Simulation summary

crystal & symmetry & system & functional & remark & result \\
\hline
NiWP2 & No. 194 & (10-10) facet, 8.6 Å film & PBEsol & - & density of states N(E) averaged over approximately EF ± 0.2 eV 0.567 states/eV per atom \\
ErNiC2 & No. 38 & - & PBEsol+SOC & - & density of states N(E) averaged over approximately EF ± 0.2 eV 1.921 states/eV per atom; largest atomic spin magnetic moment 2.398 μ_B; largest magnitude of the atomic orbital moment μL 3.159 μ_B \\
Pt2Ni3 & No. 139 & - & HSEsol & - & density of states N(E) averaged over approximately EF ± 0.2 eV 0.394 states/eV per atom; spin polarization near EF -32.52 %; largest atomic spin magnetic moment 1.158 μ_B \\
MnFe3Co & No. 44 & (110) facet, 4.0 Å film & PBEsol & doubtful & density of states N(E) averaged over approximately EF ± 0.2 eV 1.285 states/eV per atom; spin polarization near EF -18.99 %; largest atomic spin magnetic moment 2.855 μ_B \\
Hf2TiCrC4 & C2/m & - & HSE12s & - & density of states N(E) averaged over approximately EF ± 0.2 eV 0.196 states/eV per atom; spin polarization near EF 54.01 %; largest atomic spin magnetic moment 2.383 μ_B \\
CuAl8 & No. 139 & (110) facet, 11.9 Å film & rev-vdW-DF2 & - & density of states N(E) averaged over approximately EF ± 0.2 eV 0.369 states/eV per atom \\
W2CoNi & No. 12 & (010) facet, 5.5 Å film & PBEsol & - & density of states N(E) averaged over approximately EF ± 0.2 eV 1.153 states/eV per atom; spin polarization near EF -7.33 %; largest atomic spin magnetic moment 0.757 μ_B \\
Ca8Y & I4/mmm & (001) surface, 10.9 Å film & PBEsol & doubtful & density of states N(E) averaged over approximately EF ± 0.2 eV 1.419 states/eV per atom \\
LaPdHg & No. 189 & - & r²SCAN+D3(BJ)-ATM & - & density of states N(E) averaged over approximately EF ± 0.2 eV 0.675 states/eV per atom \\
PtNiAl2 & - & (110) film, about 8 Å thick, with Ti for the outermost Al & r²SCAN & doubtful & density of states N(E) averaged over approximately EF ± 0.2 eV 0.570 states/eV per atom \\
HfPtSe2Te2 & No. 8 & - & r²SCAN+D3(BJ) & - & density of states N(E) averaged over approximately EF ± 0.2 eV 0.150 states/eV per atom \\
RuIrCu & No. 129 & - & PBEsol & - & density of states N(E) averaged over approximately EF ± 0.2 eV 0.724 states/eV per atom; Voigt–Reuss–Hill shear modulus 148.7 GPa; isotropic Young's modulus in the Voigt–Reuss–Hill (VRH) scheme 377.3 GPa; elastic stiffness coefficient c11 533.4 GPa; elastic stiffness coefficient c12 146.7 GPa; elastic stiffness coefficient c13 198.3 GPa \\
Cu2SiTe3 & No. 44 & (100) facet, 6.3 Å film & r²SCAN+SOC & - & density of states N(E) averaged over approximately EF ± 0.2 eV 0.743 states/eV per atom \\
IrGe & No. 62 & - & HSE06 & - & density of states N(E) averaged over approximately EF ± 0.2 eV 0.426 states/eV per atom \\
Rh2B & No. 62 & (010) facet, 7.5 Å film & HSE06 & - & density of states N(E) averaged over approximately EF ± 0.2 eV 0.621 states/eV per atom \\
Pd3Cu & No. 194 & - & PBEsol+SOC & - & density of states N(E) averaged over approximately EF ± 0.2 eV 1.143 states/eV per atom \\
Ba2Au & No. 140 & (100) facet, 7.8 Å film & r²SCAN & - & density of states N(E) averaged over approximately EF ± 0.2 eV 0.790 states/eV per atom \\
SmCuO2 & R-3m & (11-20) surface, 3.6 Å film & PBEsol+SOC & doubtful & density of states N(E) averaged over approximately EF ± 0.2 eV 1.814 states/eV per atom \\
CoNi & P-6m2 & (11-20) surface, 6.1 Å film & PBEsol & - & density of states N(E) averaged over approximately EF ± 0.2 eV 1.382 states/eV per atom; spin polarization near EF -77.82 %; largest atomic spin magnetic moment 1.964 μ_B \\
PdIrTe3 & No. 36 & (010) facet, 10.4 Å film & PBEsol & - & density of states N(E) averaged over approximately EF ± 0.2 eV 0.686 states/eV per atom \\
rocksalt gallium telluride & No. 225 & (110) facet, 10.2 Å film & r²SCAN & - & density of states N(E) averaged over approximately EF ± 0.2 eV 0.401 states/eV per atom \\
YScPd2 & - & (110) thin film, about 7 Å thick & PBEsol & - & density of states N(E) averaged over approximately EF ± 0.2 eV 0.681 states/eV per atom \\
triclinic iridium ditelluride & - & (001) facet, 8.5 Å film & PBEsol & - & density of states N(E) averaged over approximately EF ± 0.2 eV 0.679 states/eV per atom \\
Rh3Sn & No. 221 & - & HSE06 & - & density of states N(E) averaged over approximately EF ± 0.2 eV 0.561 states/eV per atom; mean carrier speed at the Fermi energy 5.117 10⁵ m/s \\